Computed values

PBEsol + a Boltzmann size-effect model run on hexagonal close-packed Ti, single-crystalline, (0001) top surface, in-plane current with I ⟂ [11-20], specularity parameter p = 0 at all surfaces (remark: not checked against measurements; the lattice has imaginary phonons at 295 K in one or more functionals) finished: square-wire resistivity at 295 K (5 nm wide) = 74.0 μΩ cm, square-wire resistivity at 295 K (10 nm wide) = 60.8 μΩ cm, square-wire resistivity at 295 K (20 nm wide) = 54.6 μΩ cm
transition-state theory on rev-vdW-DF2//r2SCAN+rVV10 run on clean W(110) surface, reaction Ru(EtCp)2 → C14H17Ru* + H* (by C-H scission; Ru(EtCp)2 = bis(ethylcyclopentadienyl)ruthenium) at a full inhibitor layer of pyridine (bound by pyridine → C5H4N* + ½ H2; 4.7 per nm²), 1.48 nm² supercell, gas pressure 10 Pa (remark: not checked against measurements; assumes that the H is carried off; the inhibitors move aside, over an unknown barrier; with estimated vibrations) finished: log10 of the net rate per site in s⁻¹, ignoring competing reactions (150 °C) = -17.7, log10 of the net rate per site in s⁻¹, ignoring competing reactions (250 °C) = -14.6, log10 of the net rate per site in s⁻¹, ignoring competing reactions (350 °C) = -12.5
HSE06 + Boltzmann transport with a constant mean free path run on CsCl-type LuPd, r2SCAN lattice parameters and atomic positions (remark: the same calculation in r2SCAN missed its lab check) finished: ordinary weak-field Hall coefficient at 295 K (negative if electron-like) = -0.740 ×10⁻¹⁰ m³/C
harmonic transition-state theory on RPBE//rev-vdW-DF2 run on dissociation of SiBrI* into SiI* and Br* on the Si-terminated TiSi(210) surface (lattice parameters b < c < a) finished: log10 of the forward rate constant in s⁻¹ (200 °C) = 11.1, log10 of the forward rate constant in s⁻¹ (300 °C) = 11.4, log10 of the forward rate constant in s⁻¹ (400 °C) = 11.6, log10 of the backward rate constant in s⁻¹ (300 °C, per site at unit coverages) = 11.4